compound; space group; system; theory; remark; substitution energy [eV]
Ba2AgZn7; P-4m2; Cd incorporated on the Zn sublattice (Cd(Zn)) (site 3 of 5), 1/28 substitution; r2SCAN+D4; doubtful: it includes the strain energy of another functional's geometry; -0.08
WMo3S4Te4; P-6m2; Br substituting for S (next to 3 Mo), 1 in 16; r2SCAN+rVV10; -; 1.08
lithium indium diselenide (LiInSe2); I41/amd; Sb incorporated on the Se sublattice (Sb(Se)), 1/16 substitution; r2SCAN+rVV10; -; 2.41
ScHf2Zn9; C2/m; Cd substituting for Zn (site 2 of 3), 1 in 27; N12; doubtful: it includes the strain energy of another functional's geometry; 0.47
La2AgAl7; P-4m2; Zn incorporated on the Al sublattice (Zn(Al)) (site 2 of 5), 1/28 substitution; GGA-PBEsol; -; -0.26
Y8Sb3Te4; C2/m; Se incorporated on the Te sublattice (Se(Te)) (site 3 of 3), 1/8 substitution; r2SCAN+SOC; doubtful: it includes the strain energy of another functional's geometry; -0.94
2H-aluminum nitride; -; Ru incorporated on the Al sublattice (Ru(Al)), 1/36 substitution; PET-OMat-S (machine-learned potential); -; 6.38
B2 ruthenium aluminide; Pm-3m; Ti incorporated on the Ru sublattice (Ti(Ru)), 1/16 substitution; r2SCAN+SOC; doubtful: it includes the strain energy of another functional's geometry; -0.06
ordered AlAs0.25Sb0.75; I-42m; Zn incorporated on the Al sublattice (Zn(Al)) (site 1 of 2), 1/16 substitution; PET-OMat-S+D3(BJ) (machine-learned potential); -; 0.50
ordered PdIn0.5Ga0.5; P63/mmc; Sn incorporated on the In sublattice (Sn(In)), 1/8 substitution; GGA-PBEsol; -; -0.23
ScPdGa4; P21/m; Pb substituting for Ga (10-fold site), 1 in 16; OFR2; doubtful: it includes the strain energy of another functional's geometry; 0.83
Ba5Pt2In; Fmmm; Ge incorporated on the In sublattice (Ge(In)), 1/4 substitution; HSE; -; -0.20